1. ordered Ba0.5Sr0.5GaSi (#164): r2SCAN meta-GGA critical temperature for superconductivity with Coulomb parameter μ* = 0.10 8.6 K, critical temperature for superconductivity with Coulomb parameter μ* = 0.16 6.7 K
2. B2 AuZn (Pm-3m): r2SCAN meta-GGA critical temperature for superconductivity with Coulomb parameter μ* = 0.10 1.9 K, critical temperature for superconductivity with Coulomb parameter μ* = 0.16 0.99 K